Computed values

formula; system; method; remark; result
TiO2(101) (anatase, clean surface); ordered monolayer of the thiol C10H5F17S (R-SH → RS* + H*, R = 1H,1H,2H,2H-perfluorodecyl, H* on a surface anion), molecular coverage 2.07 nm⁻², 2 per periodic cell; rev-vdW-DF2; "this kind of calculation missed its lab check; such changes were mostly too negative; protons moved, so the layer isn't quite the equation's product"; change in work function on coating (the step in the vacuum level, with no band bending) -0.26 eV
HfO2 (polar orthorhombic Pca2₁) doped with Ca on 3.12% of the cation sublattice and charge-balanced by vacancies on 1.56% of O sites; (001)-oriented film at +2% epitaxial strain, biaxial, one Hf31CaO63 special quasirandom structure, uniform switching through the t-phase; r²SCAN+rVV10; the tetragonal structure is no minimum here, so the path may pass by others; "mean travel of the anions relative to the cations 0.495 Å; effective charge of an anion over its travel -1.86 e"